beta-Si3N4 (0001) surface, 6.0 NH2/nm² + 6.0 NH/nm², reaction N-BCl2* + NH3 → N-BCl(NH2)* + HCl (co-reactant's ligand exchange; following N-H* + BCl3 → N-BCl2* + HCl; the grafted B is bonded to one NH of the surface), lateral cell area of 1.50 nm² by HSE06-D3(BJ)//r²SCAN+rVV10 (remark: r2SCAN+rVV10 missed its lab check on barriers) => activation energy from the adsorbed state 0.39 eV, ETS relative to separated reactants -0.51 eV, backward barrier from the adsorbed products 0.73 eV, effective energy barrier including the desorption step (largest climb from any state to any later state) 1.22 eV
process e⁻ + TiCl(OH)3 → TiCl(OH)2⁻ + OH (DEA, gas phase) by CCSD(T)//ωB97X-D3(BJ) (remark: not checked against measurements; a large triples correction; a ground state's spin is unsure) => 0 K thermochemical threshold energy 3.99 eV
2H-tungsten(IV) selenide, point defect In_W by r²SCAN+rVV10 with HSE06 band edges (remark: this method missed its lab check on levels) => zero-phonon energy for electron capture at a centre of charge 0 0.87 eV, lattice relaxation energy for electron capture by the 0 charge state 0.07 eV, PL FWHM (300 K, electron capture, initial charge 0) 0.15 eV
Si(001) surface with a 2×1 surface unit cell and H termination, reaction Si2H6(g) + H* → SiH3* + SiH4(g) (exchange with a surface group; the two bonds swap partners) at a surface Ge atom next to Ge, lateral cell area of 2.36 nm² by ωB97M-V//r²SCAN+rVV10 with a CCSD(T) cluster correction (remark: not checked against measurements) => adsorption energy prior to reaction, negative for binding -0.47 eV, E_rxn (separated products vs. separated reactants) -0.49 eV, product-complex energy relative to the separated reactants (products adsorbed, not yet desorbed) -0.76 eV, energy cost of desorbing the gaseous product from the surface 0.28 eV
gas-phase dissociation PMe2(NCO) → PMe(NCO) + CH3 by CCSD(T)//ωB97X-D3(BJ) (remark: not checked against measurements) => bond dissociation energy at 0 K 3.04 eV
dissociation step *SiF3CH3 → *CH3 + *SiF3 on the (111) facet of NiSi terminated by both Ni and Si by optB88-vdW//rev-vdW-DF2 (remark: the same calculation in rev-vdW-DF2 missed its lab check) => transition-state energy relative to the adsorbed reactant 1.66 eV, transition-state energy relative to the gas-phase reactant 1.26 eV
amorphous oxide with a metal composition of In:Ga:Zn = 5:1:3, O atom (bonded to 3 In and 1 Zn at 1.92 to 2.23 Å), no defects, quench #2 by LAK on r²SCAN geometries (remark: such values missed their lab check; a learned potential made the glass) => C_Q (e²qQ/h) of ¹⁷O 0.80 MHz
the reaction CHOH* → HCO* + H* on Si-terminated C49-TiSi2(021) (axes a < c < b) by harmonic transition-state theory on RPBE//rev-vdW-DF2 => base-10 logarithm of the forward reaction rate constant in s⁻¹ at 200 °C 10.9, base-10 logarithm of the forward reaction rate constant in s⁻¹ at 300 °C 11.3, base-10 logarithm of the forward reaction rate constant in s⁻¹ at 400 °C 11.6, log10 of the site-normalized backward rate constant in s⁻¹ at unit coverages, 300 °C 4.0